Computed values

When the (121) face of Sc3Cu4Si4 [Immm] is calculated with DFT-r2SCAN (remark: on (121), nearest to Cu and Si), the E_FS(CH4 dissociation, adjacent fragments, r²SCAN) is 0.23 eV.

When the (112) face of NdNi2As2 [P4/nmm] is calculated with DFT-r2SCAN (remark: on (112), nearest to Ni), the E_FS(CH4 dissociation, adjacent fragments, r²SCAN) is 0.50 eV.

When the (010) surface of PrPt [Cmcm] is calculated with DFT-r2SCAN (remark: on (010), nearest to Pr and Pt), the E_FS(CH4 dissociation, adjacent fragments, r²SCAN) is -0.04 eV.

When the (001) surface of LuIrGe2 [Immm] is calculated with DFT-r2SCAN (remark: on (001), nearest to Ge and Lu), the E_FS(CH4 dissociation, adjacent fragments, r²SCAN) is 0.15 eV.

When the (10-12) face of AcCuPb [P63/mmc] is calculated with DFT-r2SCAN (remark: on (10−12), nearest to Cu), the E_FS(CH4 dissociation, adjacent fragments, r²SCAN) is -0.22 eV.

When the (110) face of Heusler Rh2CuSn is calculated with DFT-r2SCAN (remark: on (110), nearest to Rh), the E_FS(CH4 dissociation, adjacent fragments, r²SCAN) is 0.08 eV.

We ran DFT-r2SCAN on the (110) face of TmCuPb [F-43m] (remark: on (110), nearest to Cu) and found that its E_FS(CH4 dissociation, adjacent fragments, r²SCAN) is -1.20 eV.

We ran DFT-r2SCAN on the (10-11) face of Ni3RhGa3Ge [R3] (remark: on the second side of (10−11), nearest to Ni) and found that its E_FS(CH4 dissociation, adjacent fragments, r²SCAN) is 0.84 eV.

We ran DFT-r2SCAN on the (103) face of ThCo2Ge2 [I4/mmm] (remark: on (103), nearest to Co) and found that its E_FS(CH4 dissociation, adjacent fragments, r²SCAN) is 0.62 eV.

When the (121) face of Zr3Cu4Si4 [Immm] is calculated with DFT-r2SCAN (remark: on (121), nearest to Cu and Si), the E_FS(CH4 dissociation, adjacent fragments, r²SCAN) is -0.11 eV.